With transition-state theory on ωB97M-V//r2SCAN+rVV10, we obtain for the reaction [CH3O3S]* + Hf(NMe2)4 → NMe2* + [CH3O3S]Hf(NMe2)3 (Hf(NMe2)4 = tetrakis(dimethylamido)hafnium) at a full inhibitor layer of methanesulfonic acid (bound by MeSO3H + OH* → CH3SO3* + H2O; 3.4 per nm²), less one molecule per cell, on non-crystalline SiO₂ with 4.1 surface OH groups per square nanometer (1.45 nm² cell, gas at 10 Pa) (remark: not checked against measurements; a higher saddle may lie on the way; an unconfirmed saddle; one patch of a glass that a learned potential made; the separated products may be too high; the slab has a lower form; with estimated vibrations) a log10 of the net rate per site in s⁻¹, ignoring competing reactions (150 °C) of 2.8, a log10 of the net rate per site in s⁻¹, ignoring competing reactions (250 °C) of 1.4 and a log10 of the net rate per site in s⁻¹, ignoring competing reactions (350 °C) of 0.4.

Calculations on the reaction NH2* + butanal → N=C4H8* + H2O on a-Si₃N₄ with 4.3 NH₂/nm² and 4.3 NH/nm² (1.16 nm² cell, gas at 10 Pa) with transition-state theory on HSE06-D3(BJ)//r2SCAN+rVV10 (remark: r2SCAN+rVV10 missed its lab check on sticking probabilities; its edge-sharing tetrahedra may be unusually reactive; one patch of a glass that a learned potential made; the slab has a lower form; with estimated vibrations) yield a log10 of the net rate per site in s⁻¹, ignoring competing reactions (150 °C) of -11.1, a log10 of the net rate per site in s⁻¹, ignoring competing reactions (250 °C) of -9.3, a log10 of the net rate per site in s⁻¹, ignoring competing reactions (350 °C) of -8.1 and a log10 of the net rate per site in s⁻¹, ignoring competing reactions (450 °C) of -7.1.